Calculated properties

Calculations on the (112) surface of Pd5Ag2Sb (I4/mmm) with r2SCAN yield a surface energy per unit area of 1.3 J m-2. Calculations on the (0 0 1) face of AgCuZnSiTe4 (#82) with r2SCAN (remark: may be polar) yield a surface energy per unit area of 0.8 J m-2. With r2SCAN, we obtain for the (0 1 1) face of Cd3(BO3)2 (#2) an adsorption energy E_ads of CO on a surface metal or metalloid cation of -0.29 eV. Calculations on the (2 1 1) face of Na3Sn (#139) with r2SCAN yield a surface energy per unit area of 0.3 J m-2. With GW (G0W0@r²SCAN), we obtain for Ba2GeP2 (#14) (start: r²SCAN) a calculated band gap of 1.1 eV. Calculations on the (0 1 0) face of CuV(PO4)2 (#11) with r²SCAN+U yield a surface energy per unit area of 0.3 J m-2. Calculations on Nd2As4O9 (#2) with HSE06 (remark: 4f levels left out) yield a calculated E_g (direct) of 4.60 eV and a bandgap calculated with spin–orbit coupling (SOC) of 4.52 eV. With r2SCAN, we obtain for Sc5Ga2Sb (I4/mcm) a calculated density of 4.70 g/cc, a signed distance to the hull of all other phases (positive above) of 9 meV/atom, a cohesive energy of the solid of 4.28 eV per atom and a N(E_F) of 0.83 per eV per atom. With r2SCAN, we obtain for FeGe53 (F-43m) a calculated density of 5.26 g/cc, a signed distance to the hull of all other phases (positive above) of 37 meV/atom, a cohesive energy of the solid of 3.86 eV per atom and a N(E_F) of 0.07 per eV per atom. With r2SCAN, we obtain for the (0 1 1) face of Mg4TiN4 (#63) a surface energy per unit area of 1.6 J m-2. Calculations on Ca4Ga2N (I41/amd) with r2SCAN yield a calculated band gap of 0.0 eV. With r2SCAN, we obtain for a neutral Fe vacancy in FeSbTe (P21/c) (Fe-rich) an E_form of 0.8 eV. Calculations on LiZnPS4 (#82) with r2SCAN yield a calculated density of 2.57 g/cc, a signed distance to the hull of all other phases (positive above) of -11 meV/atom and a cohesive energy of the solid of 3.39 eV per atom. Calculations on Sr2Ru3O8 (#12) (double counting: fixed, kelvin: 600) with r²SCAN+DMFT at 600 K with a fixed double counting yield a spectral weight on magnetic ions normalised to the total at the poorer edge of the DMFT energy gap, assigned 0 if there is no gap or a broad band sets it of 0.00 %. With r2SCAN, we obtain for Sc3Mg2Os (#164) a formation energy from the elements of -0.2 eV per atom. Calculations on Hf8C3N4 (C2/m) with r2SCAN yield an average volume per atom of 13 Å³/atom.